Computed values

crystal  space group  method  result
Au₄ScY  C2/m  PBEsol  θ_D from the mean sound velocity 240.3 K
In2C3N6  C2/m  HSE06  shortest C–X distance (X in the first shell) 1.178 Å; distance from C to its farthest first-shell neighbor 1.273 Å
Rh₃Zn  P6₃/mmc  SevenNet-l3i5 (machine-learned potential)  volume 14.2 A^3/atom
Al₄As₃P  Pmm2  rSCAN  electron effective mass 0.31 m₀